{"formula": "HfCu2In", "case": "(110) slab, roughly 9 Å in thickness, outermost Cu sites occupied by Co", "xc": "HISS", "remark": "doubtful: the result may owe much to the strain of another method's geometry", "work function [eV]": 4.4}
{"formula": "Hf2IrPd", "case": "(001) slab, ≈9-Å-thick layer with the outermost Ir substituted by Rh, indices in the ordered crystal's lattice basis", "xc": "r²SCAN", "work function [eV]": 4.1}
{"formula": "AgIn", "sg": "P6/mmm", "case": "(10-10) facet, slab thickness = 18.1 Å", "xc": "OFR2", "work function [eV]": 4.0}
{"formula": "Ir3Co2", "sg": "R-3m", "case": "(10-11) surface, 9.2 Å film", "xc": "r²SCAN", "work function [eV]": 4.9}
{"formula": "YPtSn", "sg": "P-62m", "case": "(10-10) facet, slab thickness = 12.9 Å", "xc": "r²SCAN+SOC", "work function [eV]": 3.3}
{"formula": "MgLa2Al", "sg": "Fm-3m", "case": "(110) facet, slab thickness = 8.1 Å", "xc": "HSE12s", "work function [eV]": 3.3}
{"formula": "Ca3PdAl3Ge2", "sg": "P-62m", "case": "(10-10) surface, 18.0 Å film", "xc": "r²SCAN+SOC", "work function [eV]": 3.0}
{"formula": "CoAu2Zn5", "sg": "I4/mmm", "case": "(100) facet, slab thickness = 5.9 Å", "xc": "r²SCAN", "work function [eV]": 4.6}